DFT results

4H-SiC [P63mc], V_C-V_C complex, C(k) and C(k) sites, total magnetization 1 μ_B (q = +1) and 0 μ_B (q = 0) by HISS (remark: such values missed their lab check) => free-to-bound emission linewidth at 0 K (electron capture in charge state +1) 0.43 eV, luminescence band width at 0 K for capture of a hole by the defect with charge 0 0.41 eV
β-Si3N4, Si_N-V_N complex, at N sites with 3 Si neighbors (average 1.73 Å) and 3 Si neighbors (average 1.74 Å), spin moment 0 μB in the 0 charge state and 1 μB in the -1 charge state, with the -1 charge state in a metastable structure by r2SCAN meta-GGA (remark: one charge is never the lowest (negative U); such values missed their lab check) => free-to-bound emission linewidth at 0 K (electron capture in charge state 0) 0.51 eV, luminescence band width at 0 K for capture of a hole by the defect with charge -1 0.51 eV